Computed values

DFT-PBEsol gives InZnScO4 (R3m) (-1.6% strain applied along the [11-20] axis) a wavenumber of the lowest-lying optical phonon at the Brillouin zone centre (negative if imaginary) of 78.84 1/cm.